Relaxed structures from a DFT study of Br on Te's site in Mg3CdTe4 (P-43m)

They can include metastable forms and reference structures, such as a clean host or a free molecule. Learned potentials proposed many of the starting structures, and made any amorphous part.

A periodic cell (BrCd6Mg18Te23, net moment 1 μB), relaxed in HSE06:
48
Lattice="6.4584 -6.4584 6.4584 6.4584 -6.4584 -6.4584 6.4584 12.9167 0" pbc="T T T"
Cd 6.541 -6.371 -6.392
Te 11.31 -1.603 -4.829
Te 8.061 1.605 -4.799
Te 11.242 4.781 -4.849
Br 8.476 -4.431 -4.433
Mg 12.882 3.219 -3.279
Mg 9.679 6.416 -3.277
Mg 9.735 -6.458 -3.187
Mg 6.449 -3.179 -3.182
Mg 9.695 0.004 -3.224
Mg 6.43 3.213 -3.209
Te 14.521 4.848 -1.69
Te 11.304 8.06 -1.683
Te 11.312 -4.827 -1.609
Te 14.552 -1.66 -1.648
Te 8.097 -1.612 -1.607
Te 4.764 1.609 -1.625
Te 11.294 1.62 -1.634
Te 8.08 4.813 -1.644
Mg 16.122 3.207 -0.075
Mg 9.672 9.677 -0.078
Cd 12.932 -6.485 0.011
Mg 16.116 -3.262 0.012
Mg 9.684 -3.243 0.009
Cd 6.452 0.027 0.008
Cd 12.927 -0.029 -0.01
Mg 9.682 3.217 -0.02
Mg 3.273 3.278 0.005
Cd 12.907 6.445 0.004
Cd 6.465 6.485 -0.038
Te 11.287 -8.144 1.598
Te 8.086 -4.835 1.63
Te 11.278 -1.653 1.635
Te 4.777 -1.613 1.595
Te 8.095 1.629 1.643
Te 14.552 1.623 1.601
Te 11.263 4.81 1.614
Te 8.092 8.102 1.592
Mg 9.661 -6.523 3.207
Mg 6.395 -3.252 3.196
Mg 9.671 -0.039 3.234
Mg 6.459 3.23 3.222
Mg 12.901 3.194 3.194
Mg 9.659 6.455 3.196
Te 8.065 -1.695 4.825
Te 11.245 1.621 4.804
Te 14.531 4.771 4.762
Te 11.236 8.088 4.763

A periodic cell (BrCd6Mg18Te23, charge +1), relaxed in DD-RSH-CAM:
48
Lattice="6.4584 -6.4584 6.4584 6.4584 -6.4584 -6.4584 6.4584 12.9167 0" pbc="T T T"
Br 8.153 -4.769 -4.767
Te 11.28 -1.651 -4.783
Te 8.056 1.644 -4.796
Te 11.265 4.814 -4.768
Mg 9.715 -6.421 -3.239
Mg 6.479 -3.216 -3.233
Mg 9.692 0.032 -3.235
Mg 6.433 3.238 -3.189
Mg 12.957 3.205 -3.229
Mg 9.643 6.485 -3.224
Te 11.256 -11.207 -1.665
Te 8.103 -8.042 -1.683
Te 4.859 -4.827 -1.679
Te 11.274 -4.786 -1.663
Te 1.696 -1.659 -1.657
Te 8.127 -1.658 -1.667
Te 14.583 -1.632 -1.627
Te 4.791 1.628 -1.589
Te 11.289 1.652 -1.644
Te 8.112 4.806 -1.626
Mg 9.649 -9.641 0.007
Cd 12.905 -6.429 -0.02
Mg 3.267 -3.266 0.006
Mg 9.701 -3.217 0.016
Mg 16.122 -3.244 0.034
Cd 6.495 -0.016 -0.019
Cd 12.903 -0.015 -0.012
Mg 3.252 3.246 0.04
Mg 9.708 3.223 0.021
Cd 6.446 6.428 -0.012
Cd 12.911 6.452 0.011
Te 11.308 -8.109 1.628
Te 8.103 -4.817 1.63
Te 4.811 -1.612 1.626
Te 8.12 1.607 1.642
Te 14.542 1.647 1.615
Te 8.097 8.083 1.611
Te 11.278 -1.635 1.658
Te 11.29 4.824 1.66
Mg 9.713 -6.438 3.207
Mg 6.489 -3.196 3.203
Mg 6.514 3.23 3.226
Mg 12.915 3.204 3.232
Mg 9.677 6.468 3.217
Mg 9.7 -0.01 3.266
Te 11.273 1.647 4.85
Te 8.099 -1.664 4.869
Cd 12.632 6.187 6.165

A periodic cell (BrCd6Mg18Te23, net moment 1 μB), relaxed in DD-RSH-CAM:
48
Lattice="6.4584 -6.4584 6.4584 6.4584 -6.4584 -6.4584 6.4584 12.9167 0" pbc="T T T"
Te 11.241 -1.67 -4.808
Br 8.194 -4.707 -4.702
Te 11.255 4.803 -4.711
Mg 9.672 -6.437 -3.257
Mg 9.66 0.018 -3.255
Mg 6.451 -3.217 -3.231
Mg 12.919 3.178 -3.239
Mg 9.629 6.467 -3.238
Te 11.248 -11.169 -1.666
Te 8.089 -8.074 -1.694
Te 4.84 -4.832 -1.68
Te 11.254 -4.826 -1.668
Te 1.748 -1.664 -1.658
Te 8.095 -1.654 -1.659
Te 14.531 -1.651 -1.641
Te 4.779 1.625 -1.616
Te 11.267 1.603 -1.644
Te 8.066 4.802 -1.635
Cd 12.912 -6.462 -0.039
Mg 9.677 -3.245 -0.001
Mg 16.173 -3.197 0.017
Cd 6.462 -0.005 -0.022
Cd 12.897 -0.033 -0.006
Mg 3.208 3.207 0.03
Mg 9.687 3.217 -0.021
Mg 16.095 3.235 -0.01
Cd 6.422 6.424 -0.008
Cd 12.897 6.427 -0.034
Mg 9.687 9.633 -0.003
Te 11.302 -8.119 1.602
Te 8.075 -4.839 1.609
Te 14.516 -4.825 1.614
Te 11.258 -1.665 1.64
Te 4.786 -1.606 1.605
Te 8.097 1.611 1.632
Te 14.503 1.641 1.621
Te 11.274 4.811 1.605
Te 8.085 8.042 1.62
Mg 9.694 -6.47 3.19
Mg 6.438 -3.218 3.183
Mg 12.893 -3.245 3.238
Mg 9.683 -0.03 3.243
Mg 6.466 3.218 3.219
Mg 12.906 3.259 3.272
Mg 9.719 6.453 3.257
Te 8.087 -1.69 4.834
Te 11.259 1.604 4.829
Cd 11.985 5.527 5.525

A periodic cell (BrCd6Mg18Te23, charge -1), relaxed in DD-RSH-CAM with forces of up to 0.11 eV/Å left:
48
Lattice="6.4584 -6.4584 6.4584 6.4584 -6.4584 -6.4584 6.4584 12.9167 0" pbc="T T T"
Te 11.457 5.011 -4.98
Te 8.193 1.663 -4.841
Br 8.222 -4.726 -3.994
Mg 12.8 -3.243 -3.258
Mg 9.685 -0.081 -3.269
Mg 12.793 3.282 -3.333
Mg 9.766 6.368 -3.314
Mg 9.707 -6.556 -2.979
Mg 6.399 -3.223 -2.99
Te 4.902 1.607 -1.757
Te 14.498 -1.707 -1.669
Te 11.259 1.599 -1.692
Te 8.094 4.836 -1.668
Te 14.481 4.718 -1.57
Te 11.215 8.028 -1.552
Te 11.305 -4.841 -1.517
Te 8.094 -1.602 -1.534
Mg 2.902 2.921 -0.229
Mg 9.659 3.202 -0.067
Cd 13.022 -6.467 0.039
Mg 16.256 -3.104 0.044
Cd 6.393 0.034 0.032
Cd 12.923 -0.014 -0.05
Mg 16.159 3.131 -0.008
Cd 6.314 6.337 -0.02
Mg 9.561 9.641 0.008
Mg 9.652 -3.259 0.078
Cd 12.902 6.418 0.058
Te 4.606 4.614 1.506
Te 11.387 -8.209 1.608
Te 4.692 -1.599 1.626
Te 11.279 -1.62 1.632
Te 14.548 1.569 1.631
Te 8.044 1.685 1.613
Te 11.227 4.754 1.625
Te 7.945 8.02 1.602
Te 8.07 -4.867 1.708
Mg 9.743 -6.587 3.218
Mg 6.341 -3.223 3.237
Mg 12.971 -3.224 3.175
Mg 9.674 0.067 3.173
Mg 12.902 3.167 3.2
Mg 9.58 6.409 3.166
Te 8.053 -1.55 4.686
Te 14.551 4.715 4.734
Te 11.147 8.04 4.713
Te 11.241 1.635 4.822
Cd 7.421 -5.472 5.742

A periodic cell (BrCd6Mg18Te23, net moment 1 μB), relaxed in DD-RSH-CAM:
48
Lattice="6.4584 -6.4584 6.4584 6.4584 -6.4584 -6.4584 6.4584 12.9167 0" pbc="T T T"
Cd 6.541 -6.371 -6.391
Te 11.303 -1.606 -4.825
Te 8.067 1.609 -4.794
Te 11.238 4.776 -4.843
Br 8.48 -4.426 -4.427
Mg 12.884 3.22 -3.279
Mg 9.679 6.418 -3.279
Mg 9.735 -6.459 -3.188
Mg 6.447 -3.18 -3.182
Mg 9.695 0.004 -3.221
Mg 6.429 3.213 -3.21
Te 14.558 -1.662 -1.654
Te 8.086 4.809 -1.65
Te 14.526 4.846 -1.694
Te 11.299 8.061 -1.687
Te 11.306 -4.824 -1.615
Te 8.099 -1.619 -1.611
Te 4.759 1.611 -1.631
Te 11.291 1.627 -1.638
Mg 16.122 3.207 -0.075
Mg 9.672 9.677 -0.078
Cd 12.932 -6.485 0.01
Mg 16.116 -3.261 0.012
Mg 9.683 -3.244 0.009
Cd 6.452 0.027 0.007
Cd 12.927 -0.029 -0.011
Mg 9.683 3.217 -0.019
Mg 3.273 3.277 0.005
Cd 12.908 6.445 0.005
Cd 6.465 6.484 -0.04
Te 11.284 -8.149 1.601
Te 8.089 -4.83 1.636
Te 11.272 -1.656 1.64
Te 4.775 -1.617 1.598
Te 8.101 1.632 1.648
Te 14.555 1.627 1.604
Te 11.26 4.806 1.621
Te 8.094 8.107 1.595
Mg 9.661 -6.523 3.206
Mg 6.393 -3.253 3.197
Mg 9.671 -0.039 3.237
Mg 6.459 3.23 3.222
Mg 12.902 3.195 3.195
Mg 9.659 6.456 3.195
Te 8.067 -1.702 4.821
Te 11.243 1.627 4.799
Te 14.536 4.769 4.758
Te 11.231 8.09 4.76
